DFT results

In2Ga2BAs5 (space group I-4m2) was studied in r2SCAN (remark: without LO-TO splitting), where its top zone-centre optical mode equals 550 cm⁻¹.

Cd2HgZnS4 (space group P-4m2, No. 115) was studied in GAM (remark: without LO-TO splitting), where its top zone-centre optical mode equals 276 cm⁻¹.

B4P2AsSb (space group Pmm2, No. 25) was studied in PBEsol (remark: without LO-TO splitting), where its top zone-centre optical mode equals 733 cm⁻¹.

Within PBEsol, ScAgO2 (space group P6_3/mmc, No. 194) (remark: without LO-TO splitting) is found to have a top zone-centre optical mode of 672 cm⁻¹.

Within PBEsol, Cs2Al2N2S (space group C2/m, No. 12) (remark: without LO-TO splitting) is found to have a top zone-centre optical mode of 690 cm⁻¹.

hcp elemental silver (space group P6_3/mmc, No. 194) ((11-20) plane strained biaxially by +2%, remaining dimensions unchanged) was studied in EAM (force field) (remark: without LO-TO splitting), where its top zone-centre optical mode equals 148 cm⁻¹.

Within MACE-MPA-0 (machine-learned potential), ScMnNiPt (space group F-43m, No. 216) (at the lattice parameters of ScMnRhPt) (remark: without LO-TO splitting) is found to have a top zone-centre optical mode of 225 cm⁻¹.

ZrMo2Se8 (space group C2/m, No. 12) was studied in HSE06+D3(BJ) (remark: without LO-TO splitting), where its top zone-centre optical mode equals 358 cm⁻¹.